When MnNi$_{7}$ (I4/mmm) is calculated with PET-OMat-S (machine-learned potential), the ΔH$_{f}$ is -0.06 eV/atom.

We ran r2SCAN meta-GGA on SrNiPb$_{2}$ (Cmcm) (at 3 GPa) and found that its mean atomic volume is 25.4 A^3/atom.

We ran DFT-LDA on ZrTi$_{6}$C$_{2}$N$_{5}$ (Cm) and found that its electronic DOS in a window of about ±0.4 eV centered on the Fermi energy is 0.345 states/eV per atom.

When NaFeH3 (P63/mmc) (spins 90° spiral) is calculated with DFT-LDA (remark: doubtful), the energy difference E − E(ferromagnetic start) is 5.944 meV per Fe atom.